Calculated properties

[DFT-HSE06] β-Ge3N4, (0001)-oriented surface, Ge3N4-terminated, with Ge3N4 beneath, from the bulk band edges: ionization energy = 6.84 eV
[DFT-HSE06] tetragonal MgLa2O4 (space group I4/mmm), (101)-oriented surface, O-terminated, with La beneath, from the bulk band edges: ionization energy = 5.27 eV